First-principles data

crystal  system  method  remark  result
a-SiO2 slab with 4.1 surface OH per nm²  reaction O-[C6H15Si]* + MoCl5 → O-MoCl4* + [C6H15Si]Cl at a full inhibitor layer of butyl(dimethylamino)dimethylsilane (bound by SiMe2(nBu)(NMe2) + H* → SiC6H15* + C2H7N; 2.1 per nm²), less one molecule per cell,, surface cell area 1.45 nm²  optB88-vdW//r²SCAN+rVV10  not checked against measurements; one patch of a glass that a learned potential made; the slab has a lower form  transition-state energy (relative to the separated reactants) 1.16 eV; activation barrier (from the adsorbed state) 2.07 eV; reaction energy (from the separated reactants to the adsorbed products) -0.06 eV; reaction energy (from the separated reactants to the separated products) 0.32 eV
pristine TiN(100)  reaction [C2H5O]* + Ru(PhEt)(Et-chd) → [C2H5O]Ru(PhEt)* + Et-chd (Ru(PhEt)(Et-chd) = (1-ethyl-1,4-cyclohexadiene)(ethylbenzene)ruthenium) at a full inhibitor layer of ethanol (bound by EtOH → C2H5O* + ½ H2; 6.7 per nm²), less one molecule per cell,, surface cell area 1.78 nm²  rev-vdW-DF2//r²SCAN+rVV10  not checked against measurements; from a constrained structure, not a true saddle  transition-state energy (relative to the separated reactants) 3.63 eV
bare W(110)  reaction Hf(OiPr)4 → Hf(OiPr)3* + OiPr* (Hf(OiPr)4 = tetraisopropoxohafnium) at a full inhibitor layer of acetic acid (bound by AcOH → C2H3O2* + ½ H2; 7.4 per nm²), less one molecule per cell,, 1.48 nm² cell  optB88-vdW//r²SCAN+rVV10  not checked against measurements; a higher saddle may lie on the way; the inhibitors move aside, over an unknown barrier  transition-state energy (relative to the separated reactants) 2.85 eV; activation barrier (from the adsorbed state) 3.87 eV; shift of the transition-state energy by the inhibitor (inhibited less uninhibited surface, each at its best site) 5.90 eV
bare copper(111)  reaction HfCp(NMe2)3 → Hf(C5H5)(NMe2)2* + NMe2* (HfCp(NMe2)3 = (cyclopentadienyl)tris(dimethylamido)hafnium) at a full inhibitor layer of 3-hexyne (bound by hexyne → C6H9* + ½ H2; 2.7 per nm²), less one molecule per cell,, surface cell area 1.48 nm²  r²SCAN+rVV10  not checked against measurements; an unconfirmed saddle; the inhibitors move aside, over an unknown barrier  transition-state energy (relative to the separated reactants) 0.76 eV; activation barrier (from the adsorbed state) 1.76 eV; shift of the transition-state energy by the inhibitor (inhibited less uninhibited surface, each at its best site) 1.53 eV
Al2O3 in the amorphous state  reaction Al-O + H2O → Al-OH + H-O of one molecule with one Al-O bond, average of 3 typical bonds  r²SCAN on r²SCAN+rVV10 geometries  barely checked against measurements; a learned potential made the glass; probably about 0.2 eV too low, to judge by coupled cluster on molecules; the search is unsure in glasses with a metal; many such bonds gave no path; at some sites the attacked bond doesn't fully break; at some sites it includes a lasting rearrangement of the glass; at some sites a higher saddle may lie on the way  transition-state energy (relative to the free gas and the empty glass) 2.17 eV
a-Si3N4 surface bearing 4.3 NH2 groups and 4.3 NH groups per nm²  reaction [C2H2N3]* + MoCl5 → Cl* + [C2H2N3]MoCl4 at a full inhibitor layer of 1,2,4-triazole (bound by triazole + NH2* → C2H2N3* + NH3; 3.4 per nm²), surface cell area 1.16 nm²  HSE06-D3(BJ)//r²SCAN+rVV10  not checked against measurements; from a constrained structure, not a true saddle; its edge-sharing tetrahedra may be unusually reactive; one patch of a glass that a learned potential made; the slab has a lower form  transition-state energy (relative to the separated reactants) 0.97 eV; activation barrier (from the adsorbed state) 2.52 eV
a-HfO2 slab with 6.7 surface OH per nm²  reaction [C6H6N]* + Hf(MeCp)2Me(OMe) → Me* + [C6H6N]Hf(MeCp)2(OMe) (Hf(MeCp)2Me(OMe) = methoxo(methyl)bis(methylcyclopentadienyl)hafnium) at a full inhibitor layer of aniline (bound by aniline + OH* → C6H6N* + H2O; 4.2 per nm²), less one molecule per cell,, surface cell area 1.19 nm²  HSE06-D3(BJ)//r²SCAN+rVV10  not checked against measurements; one patch of a glass that a learned potential made  transition-state energy (relative to the separated reactants) 1.44 eV; activation barrier (from the adsorbed state) 2.43 eV; reaction energy (from the separated reactants to the adsorbed products) -0.46 eV; reaction energy (from the separated reactants to the separated products) 0.73 eV
bare ruthenium(0001)  reaction [C5H5N]* + Ru(PhEt)(Et-chd) → [C5H5N]Ru(PhEt)* + Et-chd (Ru(PhEt)(Et-chd) = (1-ethyl-1,4-cyclohexadiene)(ethylbenzene)ruthenium) at a full inhibitor layer of pyridine (bound by pyridine → pyridine*; 2.5 per nm²), surface cell area 1.57 nm²  rev-vdW-DF2//r²SCAN+rVV10  not checked against measurements; from a constrained structure, not a true saddle  transition-state energy (relative to the separated reactants) 1.28 eV; activation barrier (from the adsorbed state) 2.19 eV
amorphous La2Si2O7  reaction La-O + H2O → La-OH + H-O of one molecule with one La-O bond, at one 2.51 Å bond picked as typical, with the attacked La bonded to 7 O, and the leaving O to 1 Si and 2 La at angles of 97° and 136° to the bond  r²SCAN+rVV10  barely checked against measurements; a learned potential made the glass; other bonds change too; probably about 0.2 eV too low, to judge by coupled cluster on molecules; the search is unsure in glasses with a metal  transition-state energy (relative to the free gas and the empty glass) 0.22 eV; activation barrier (from the molecule's lowest state beside the bond) 0.54 eV
Cu2O(100) with 5.6 bridging OH per 100 Å² (model for the native oxide on copper)  reaction O-H* + MoCl5 → O-MoCl4* + HCl at a full inhibitor layer of aniline (bound by aniline + OH* → C6H6N* + H2O; 4.2 per nm²), less one molecule per cell,, surface cell area 1.43 nm²  r²SCAN+rVV10  not checked against measurements; an unconfirmed saddle  transition-state energy (relative to the separated reactants) -0.86 eV; shift of the transition-state energy by the inhibitor (inhibited less uninhibited surface, each at its best site) 1.38 eV
bare molybdenum(110)  reaction [C8H17S]* + MoCl5 → Cl* + [C8H17S]MoCl4* at a full inhibitor layer of 1-octanethiol (bound by OctSH → C8H17S* + ½ H2; 5.9 per nm²), surface cell area 1.54 nm²  r²SCAN+rVV10  not checked against measurements; the top may be a constrained point on the way into the layer  transition-state energy (relative to the separated reactants) 1.34 eV
a-Ta2O5 slab with 4.7 surface OH per nm²  reaction [C2H5O]* + MoO2Cl2 → Cl* + [C2H5O]MoO2Cl at a full inhibitor layer of ethanol (bound by EtOH + OH* → C2H5O* + H2O; 4.7 per nm²), surface cell area 1.27 nm²  ωB97M-V//r²SCAN+rVV10  not checked against measurements; from a constrained structure, not a true saddle; one patch of a glass that a learned potential made; the products lie above the transition state; the slab has a lower form  transition-state energy (relative to the separated reactants) -0.69 eV